Simulation summary

Compound; Space group; System; Functional; Remark; Highest phonon wavenumber at q = 0 (without LO–TO splitting) [1/cm]
MgGeAs2; I-42d; 1.5 GPa; Hartree-Fock; without LO-TO splitting; 315